| compound | system | theory | remark | result |
|---|---|---|---|---|
| N diffusion toward the bulk at the Ru(0001) surface | 5.2 nitrogen adatoms per square nanometer (3 per cell), all left on the surface but the most weakly bound, which moves from its best surface site to its best buried site no deeper than 2.15 Å | BEEF-vdW on rescaled rev-vdW-DF2 geometries | not checked against measurements | effective barrier for the overall process, ZPE not included 2.71 eV |
| oxygen outdiffusion at the rhodium (111) surface | 10.6 oxygen adatoms per square nanometer (6 per cell), all left on the surface but the most weakly bound, which reaches its best buried site no deeper than 2.15 Å from its best site 2.15 to 4.3 Å down | BEEF-vdW on rescaled rev-vdW-DF2 geometries | not checked against measurements | effective barrier for the overall process, ZPE not included 1.35 eV |
| (110) MgF2 | ligand transfer F* + SiHCl(CH3)2 → Cl* + SiHF(CH3)2, which hands Cl to a top Mg atom (originally bonded to 5 F), 1.58 nm² supercell | r²SCAN+rVV10 | this method missed its lab check on barriers; the ligand ends on another atom | overall activation barrier including product desorption (maximum energy increase from any state to a subsequent one) 0.96 eV |
| H diffusion toward the bulk at the Nb(110) surface | 1.6 H atoms/nm², from the lowest-energy site within 2.15 Å below the surface to the lowest-energy site at a depth of 2.15–4.3 Å | RPBE on rescaled rev-vdW-DF2 geometries | - | effective barrier for the overall process, ZPE not included 0.14 eV |
| Cl-covered Si(110) | reaction GeH4(g) + Cl* → GeH3* + HCl(g) (exchange with a surface group; the two bonds swap partners) at a surface Si atom, 1.25 nm² cell | rev-vdW-DF2//r²SCAN+rVV10 | not checked against measurements; includes a rearrangement after desorption; includes the strain of a crowded layer | effective energy barrier including the desorption step (largest climb from any state to any later state) 3.30 eV |
| F diffusion toward the bulk at the Al(111) surface | 2.0 F atoms/nm², from the lowest-energy site within 2.15 Å below the surface to the lowest-energy site at a depth of 2.15–4.3 Å | BEEF-vdW on rescaled rev-vdW-DF2 geometries | not checked against measurements | effective barrier for the overall process, ZPE not included 0.76 eV |
| Ge(100)-(2×1):H with one H per dimer atom | etch step (*Ge)GeF3 + HF(g) + HF(g) → *GeH + GeF4(g) + HF(g) (HF breaking the last Ge-Ge back bond, with a second HF as the proton's relay; once the site has reacted with 2 HF), cell area 1.28 nm² | HSE06-D3(BJ)//r²SCAN+rVV10 | r2SCAN+rVV10 missed its lab check on barriers; a barrierless path may exist; a better way to the gas may need less; other bonds change too; the products lie above the transition state; the saddle covers only part of the step | overall E_a (max. rise from any state to a later one, incl. desorption) 2.37 eV |
| diffusion of H toward the bulk at the Al-terminated θ-CuAl2(001) surface | 9.6 hydrogen adatoms per square nanometer (7 per cell), all left on the surface but the most weakly bound, which moves from its best surface site to its best buried site no deeper than 2.15 Å | r²SCAN+rVV10 on rescaled rev-vdW-DF2 geometries | not checked against measurements; the saddle leads to a state with another adatom moved | effective barrier for the overall process, ZPE not included 0.71 eV |
| AlN(10-10) surface with one NH2 bonded to each topmost Al atom and one H to each topmost N atom | reaction NH2* + aniline → NHPh* + NH3 (surface group's replacement), cell area 0.93 nm² | RPBE//r²SCAN+rVV10 | not checked against measurements; a lower path may exist; includes a rearrangement after desorption | overall E_a (max. rise from any state to a later state, incl. desorption) 2.35 eV |
| migration of the C atom deeper into NiSi2 at its Si-terminated (111) surface | 2.0 C atoms/nm², from the lowest-energy site within 2.58 Å below the surface to the lowest-energy site at a depth of 2.58–5.16 Å | rev-vdW-DF2 | not checked against measurements | effective barrier for the overall process, ZPE not included 0.93 eV; ZPE(TS) − ZPE(IS) -0.02 eV; frequency prefactor evaluated at 300 °C 6.1e+12 s⁻¹ |
| SiO2(101) (α-cristobalite, 4.9 single silanols/nm²) | reaction O-SiH2(NEt2)* + OH → O-SiH(NEt2)* + H2O (hydrogen abstraction by a radical; following O-H* + SiH2(NEt2)2 → O-SiH2(NEt2)* + HNEt2; the grafted Si is bonded to one O of the surface), cell area 1.63 nm² | rev-vdW-DF2//r²SCAN+rVV10 | not checked against measurements; no saddle was found | overall E_a (max. rise from any state to a later state, incl. desorption) 0.57 eV |
| amorphous HfO2 with 6.7 F per nm² | etch step *HfF4 + *O + HF(g) + H2O(g) → *HfF4-F + *O-H + H2O(g) (HF splitting its H-F bond over HfF4 and O, with H2O as the proton's relay), at a site where one Hf atom starts bonded to O at 1.96, O at 2.03, O at 2.03, F at 2.16, F at 2.18, F at 2.25, F at 2.43 Å, 1.19 nm² cell | ωB97M-V//r²SCAN+rVV10 | not checked against measurements; a barrierless path may exist; a higher saddle may lie on the way; one patch of a glass that a learned potential made; one site of one small amorphous model; other bonds change too; the saddle covers only a later part of the step; the surface is metastable, as it has a lower form | overall activation barrier including product desorption (maximum energy increase from any state to a subsequent one) 0.54 eV |
| Re(0001) with a terrace F density of 3.8 per nm² | etch step *ReF2 + *F → ReF3(g) (the Re is an adatom, and takes F from the terrace), 1.05 nm² supercell | RPBE//r²SCAN+rVV10 | not checked against measurements; the open-shell product is less sure | overall activation barrier including product desorption (maximum energy increase from any state to a subsequent one) 3.60 eV |
| inward diffusion of N at the Si-terminated MnP-type RhSi(011) surface | axes b < a < c, 1.3 N atoms/nm², from its most stable site on the surface to that up to 2.15 Å deep | RPBE on rescaled rev-vdW-DF2 geometries | not checked against measurements | effective barrier for the overall process, ZPE not included 1.72 eV |
| migration of the B atom deeper into TaSi2 at its Si-terminated (10-12) surface | starting at the energetically preferred surface site and ending at the preferred site in the first 2.15 Å below the surface, 1.0 B atoms/nm² | r²SCAN+rVV10 on rescaled rev-vdW-DF2 geometries | not checked against measurements | effective barrier for the overall process, ZPE not included 1.37 eV |
| subsurface F migration toward the Si-terminated (111) surface of TiSi2 (C54) | axes a < b < c, 1.5 F atoms/nm², from its most stable site up to 2.15 Å deep to that on the surface | BEEF-vdW on rescaled rev-vdW-DF2 geometries | not checked against measurements; the clean surface is partly reconstructed | effective barrier for the overall process, ZPE not included 0.01 eV |
| Mo(110), with half a layer of O in threefold hollows (2×1) | etch step *Mo + *OH + HF(g) → *Mo-F + H2O(g) (HF turning OH into H2O; once the site has reacted with 1 HF), 1.12 nm² cell | r²SCAN+rVV10 | not checked against measurements; a better way to the gas may need less; a lower path may exist | overall activation barrier including product desorption (maximum energy increase from any state to a subsequent one) 1.06 eV |
| H-terminated Si(001)-(2×1) with one subsurface P atom directly below the reaction site | reaction H(g) + H* → H2(g) (abstraction by a radical) at a surface Si atom, 2.36 nm² supercell | rev-vdW-DF2//r²SCAN+rVV10 | r2SCAN+rVV10 missed its lab check on barriers; no saddle was found | effective energy barrier including the desorption step (largest climb from any state to any later state) 0.05 eV |
| H-covered 4H-SiC(000-1) with bilayer steps | reaction NH2(g) + H* → NH3(g) (abstraction by a radical) at a surface Si atom at a step's edge, 2.62 nm² cell | ωB97M-V//r²SCAN+rVV10 | r2SCAN+rVV10 missed its lab check on barriers; no saddle was found | effective energy barrier including the desorption step (largest climb from any state to any later state) 0.24 eV |
| outward F diffusion at Mo3Si(110) (Si-terminated) | 1.5 × 10¹⁴ F atoms/cm², migration from the most favorable site 2.15–4.3 Å deep to the most favorable one no deeper than 2.15 Å | r²SCAN+rVV10 on rescaled rev-vdW-DF2 geometries | not checked against measurements | effective barrier for the overall process, ZPE not included 0.52 eV |
| Si(001)-2x1:Cl | reaction PH3(g) + Cl* → PH2* + HCl(g) (exchange with a surface group; the two bonds swap partners) at a surface Ge atom next to Si, 2.36 nm² supercell | ωB97M-V//r²SCAN+rVV10 | not checked against measurements; includes a rearrangement after desorption | effective energy barrier including the desorption step (largest climb from any state to any later state) 0.83 eV |
| β-phase Si3N4(0001) with surface group densities of 6.0 nm⁻² (OH) and 6.0 nm⁻² (NH) | reaction O-H* + Hf(NMe2)4 → O-Hf(NMe2)3* + HNMe2 (first ligand exchange), 1.50 nm² supercell | RPBE//r²SCAN+rVV10 | r2SCAN+rVV10 missed its lab check on barriers; no saddle was found; the barrier from the intact adsorbed state is unknown | effective energy barrier including the desorption step (largest climb from any state to any later state) 0.19 eV |
| outward diffusion of O at the Ni/Si-terminated NiSi(111) surface | axes b < a < c, 1.3 O atoms/nm², from its most stable site 2.15 to 4.3 Å deep to that up to 2.15 Å deep | rev-vdW-DF2 | not checked against measurements; a lower minimum on the inner side makes the barrier from there higher; the saddle leads to a state with a displaced host atom | effective barrier for the overall process, ZPE not included 0.66 eV |
| Au(111) with a terrace Br density of 3.4 per nm² | etch step *AuBr + *Br → AuBr2(g) (the Au is an adatom, and takes Br from the terrace), 1.16 nm² supercell | RPBE//r²SCAN+rVV10 | not checked against measurements; the open-shell product is less sure | overall activation barrier including product desorption (maximum energy increase from any state to a subsequent one) 1.03 eV |